Compound; Space group; Case; Theory; Remark; Result; observed
TaTiRu2Rh2Co2; Pmmm, #47; +2.4% (001) biaxial strain, out-of-plane dimension fixed; optB88-vdW; -; average DOS within approximately ±0.2 eV of the Fermi level 1.067 states/eV per atom; -
niobium phosphide; P-6m2, #187; -; AM05; -; "average DOS within approximately ±0.2 eV of the Fermi level 0.259 states/eV per atom; GH 120.7 GPa; Young's modulus (Voigt–Reuss–Hill average) 301.9 GPa; elastic stiffness coefficient c11 281.2 GPa; elastic stiffness coefficient c12 123.8 GPa; elastic stiffness coefficient c13 160.5 GPa"; -
β1-NiZn; -; under uniaxial strain of +1% in the [110] direction; r²SCAN; -; average DOS within approximately ±0.2 eV of the Fermi level 0.291 states/eV per atom; -
intermetallic AuIn2; Fm-3m, #225; +1% (001) biaxial strain, out-of-plane dimension fixed; rSCAN; -; "average DOS within approximately ±0.2 eV of the Fermi level 0.336 states/eV per atom; mean Fermi speed 11.90 10⁵ m/s"; -
Zn4P2S; P4/mmm, #123; lattice fixed to that of Zn4As2S; PBE+D3; doubtful; average DOS within approximately ±0.2 eV of the Fermi level 0.310 states/eV per atom; -
TaSnS2Se2; P3m1, #156; -; r²SCAN; -; average DOS within approximately ±0.2 eV of the Fermi level 0.330 states/eV per atom; -
molybdenum mononitride; P6_3/mmc, #194; +3% shear deformation between [11-20] and [1-100]; GGA-PBE; -; "average DOS within approximately ±0.2 eV of the Fermi level 0.397 states/eV per atom; strain-induced change in total energy 5.900 meV atom⁻¹; shear component of the stress tensor 6.019 GPa"; -
BeAu2SiC2; P-6m2; -; rev-vdW-DF2; -; average DOS within approximately ±0.2 eV of the Fermi level 0.368 states/eV per atom; -
CrVTe4; P2/m; +5.4% shear strain between [010] and [001]; DFT-LDA; -; "average DOS within approximately ±0.2 eV of the Fermi level 0.772 states/eV per atom; spin polarization ratio near the Fermi energy 65.77 %; highest spin moment of any atom 2.552 Bohr magnetons"; -
ordered Sn0.5Ge0.5; P3m1, #156; -; SCAN; doubtful; average DOS within approximately ±0.2 eV of the Fermi level 0.126 states/eV per atom; -
TiNbO4; R-3m; -; GGA-PBEsol; -; "average DOS within approximately ±0.2 eV of the Fermi level 0.625 states/eV per atom; spin polarization ratio near the Fermi energy 91.97 %; highest spin moment of any atom 0.485 Bohr magnetons"; -
cubic EuNbO3; -; -; DFT-LDA; doubtful; "average DOS within approximately ±0.2 eV of the Fermi level 0.305 states/eV per atom; spin polarization ratio near the Fermi energy 18.09 %"; -
TiTaRe2; Pmmm; +1% biaxial strain in the (010) plane; GGA-PBEsol; -; "average DOS within approximately ±0.2 eV of the Fermi level 0.503 states/eV per atom; strain-induced change in total energy 3.652 meV atom⁻¹; mean in-plane normal stress in the tension-positive convention 3.934 GPa"; -
indium aluminum selenide (InAlSe3); P6_3/mmc, #194; -; GGA-PBE; doubtful; average DOS within approximately ±0.2 eV of the Fermi level 0.018 states/eV per atom; -
zirconium niobium palladium silicide (ZrNbPd2Si4); Pm, #6; -; GGA-PBEsol; -; average DOS within approximately ±0.2 eV of the Fermi level 0.392 states/eV per atom; -
intermetallic Li2Au; I4/mcm, #140; -; GGA-PBE; -; average DOS within approximately ±0.2 eV of the Fermi level 0.293 states/eV per atom; -
intermetallic NbCo2Al; P4/mmm, #123; -; DFT-LDA; -; "average DOS within approximately ±0.2 eV of the Fermi level 0.757 states/eV per atom; mean Fermi speed 3.730 10⁵ m/s"; -
manganese indium nitride (Mn3InN); Pm-3m, #221; -; GGA-PBE; -; "average DOS within approximately ±0.2 eV of the Fermi level 0.916 states/eV per atom; spin polarization ratio near the Fermi energy -20.79 %; highest spin moment of any atom 1.238 Bohr magnetons"; -
intermetallic AuZn2; I4/mmm, #139; -; GGA-PBE; -; "average DOS within approximately ±0.2 eV of the Fermi level 0.259 states/eV per atom; mean Fermi speed 12.00 10⁵ m/s"; -
intermetallic Fe2CoPd; P4/mmm, #123; -; r²SCAN; -; "average DOS within approximately ±0.2 eV of the Fermi level 0.801 states/eV per atom; mean Fermi speed 4.097 10⁵ m/s; spin polarization ratio near the Fermi energy -67.42 %; highest spin moment of any atom 3.016 Bohr magnetons"; -
strontium aluminum bismuth oxide (Sr2AlBiO6); P4/mmm, #123; -; GGA-PBE; doubtful; average DOS within approximately ±0.2 eV of the Fermi level 0.158 states/eV per atom; -
ferric oxide; R-3c, #167; +1.6% (0001) biaxial strain, out-of-plane dimension fixed; GGA-PBEsol; doubtful: the run may have ended in a false, metastable or unconverged electronic or spin state; "average DOS within approximately ±0.2 eV of the Fermi level 0.846 states/eV per atom; spin polarization ratio near the Fermi energy -94.86 %; highest spin moment of any atom 0.939 Bohr magnetons; strain-induced change in total energy 7.179 meV atom⁻¹; mean in-plane normal stress in the tension-positive convention 9.224 GPa"; unstrained Fe2O3 (α, corundum, R-3c): ordered moment = 5 μB (for Fe)
Ga4Sb3P; P-43m; -; WC; doubtful; average DOS within approximately ±0.2 eV of the Fermi level 0.027 states/eV per atom; -
Ge7C; Amm2, #38; -; MS2; -; average DOS within approximately ±0.2 eV of the Fermi level 0.095 states/eV per atom; -